Computed values

Compound & Case & Method & Remark & Result \\
\hline
reaction Cu(iPr-amd)* → Cu(CH3CH(CH2)NC(CH3)NCH(CH3)CH3)* + H* on Al-terminated θ-CuAl2(001) precovered with 16.4 H per nm² & 1.83 nm² cell, iPr-amd: N,N'-diisopropylacetamidinate & harmonic transition-state theory on RPBE//rev-vdW-DF2 & the surface itself rearranges; the layer rearranges into a higher form than its reference, and a lower one may exist; may include a further rebuilding of the surface; any barrier to entering the layer is left out; may be too fast, as any rise to the separated fragments isn't counted & common logarithm of the reaction probability per surface collision from the gas phase at 300 °C, layer blocking not included -6.2 \\
α-cristobalite SiO2(101) with 4.9 single silanols per nm² & C atom (in C6H16O4V; bonded to H, O and 2 C; one of 2 alike) of the adsorbed product of the step O-VO(OiPr)2* + H2O → O-V(OH)2(OiPr)2* (earlier: VO(OiPr)3 binds at O-H and loses OiPr as iPrOH), coverage 0.61 per nm² & PBEsol ΔSCF on r²SCAN+rVV10 geometries & not checked against measurements; the product may have lower forms & core-level C 1s binding-energy shift (relative to C bonded to H, O and 2 C in gaseous VO(OiPr)3) 0.02 eV \\
amorphous In-Ga oxide (In:Ga = 1:2) & O atom (bonded to 1 In and 2 Ga; to 2 In and 2 Ga without the defect; 2.47 Å from the defect) at interstitial H (charge -1; as a hydroxyl; nearest metals Ga at 2.3 Å, Ga at 2.5 Å, Ga at 2.5 Å, Ga at 2.6 Å and In at 3.0 Å) & HSE06 on r²SCAN geometries & such values missed their lab check; a learned potential made the glass; metals trap two of the electrons, and in HSE06 such forms are almost never as stable as charge +1; includes a lasting rearrangement of the glass & ¹⁷O quadrupole coupling C_Q (eQV_zz/h) 4.29 MHz \\
intermediate of the gas-phase protolysis Ru(CH3)Cp(CO)2 + CH3CH2OH → Ru(CH3CH2O)Cp(CO)2 + CH4 & singlet, in which the incoming O or N is bound to a CO's carbon, off the path & ωB97X-D3(BJ) & - & entropy relative to the separated reactants at 298 K and 1 bar -158.9 J/(mol K); ruthenium–hydrogen interatomic distance for the additional bond joining the reactants 1.89 Å; Ru-H MBO (additional reactant–reactant bond) 0.18; carbon–oxygen interatomic distance for the additional bond joining the reactants 1.38 Å; C-O MBO (additional reactant–reactant bond) 0.91; overall charge on the first reactant's atoms by Hirshfeld (stockholder) partitioning 0.02 e \\